Computed values

In3 O2 (I4/mmm, No. 139)
functional: DFT-PBEsol
cell volume per atom: 18.0 Å3/atom

K2HfSi3O9·H2O (P212121), (010) surface
functional: DFT (r2SCAN)
ionisation energy: 6.32 eV